First-principles data

Task: estimate the DFT (r2SCAN) result for MgBeF4 [I41/amd].
Answer: V/N 9.6 Å^3/atom

Q: What does DFT (r2SCAN) give for AuZnGa [F-43m, no. 216]?
A: The ρ_calc is 10.02 g/cc, the E_hull (compound itself excluded from the hull) is -1 meV atom⁻¹, the cohesive energy is 2.79 eV/atom and the electronic DOS g(EF) is 0.32 per eV per atom.

Q: What does DFT (r2SCAN) give for BaSn3O4 [P-62c, no. 190]?
A: The V/N is 19.5 Å^3/atom.

Q: What does r²SCAN+rVV10 give for a (01-18)-oriented surface of In3Te2 [R-3m, no. 166]?
A: The vacuum work function is 4.35 eV.